Simulation summary

DFT-HSE06 gives a neutral Te vacancy (site 1 of 3) in Cd6STe5 [C222] (24-atom cell) a theoretical largest eigenvalue gap in the neighborhood of the Fermi level of 1.637 eV and a theoretical energy gap between occupied and unoccupied states of 1.637 eV. DFT-PBEsol predicts that the Si_Sb defect (site 4 of 6) in In2GaAl3Sb6 [Pm, No. 6] (1 in 24) has a theoretical largest eigenvalue gap in the neighborhood of the Fermi level of 0.405 eV and a theoretical energy gap between occupied and unoccupied states of 0.000 eV. HISS predicts that Ge substituting for Al in a sheet of MgAl2Se4 (1 in 8) (remark: doubtful) has a theoretical largest eigenvalue gap in the neighborhood of the Fermi level of 0.441 eV, a net spin magnetisation per cell of 0.500 Bohr magnetons and a highest spin moment of any atom of 0.093 Bohr magnetons. DFT-HSE06 gives the neutral Cu_i defect in VSn3S6Se2 [Cm, No. 8] (24-atom cell) a theoretical largest eigenvalue gap in the neighborhood of the Fermi level of 0.683 eV, a theoretical energy gap between occupied and unoccupied states of 0.000 eV, a net spin magnetisation per cell of 3 Bohr magnetons and a highest spin moment of any atom of 1.762 Bohr magnetons.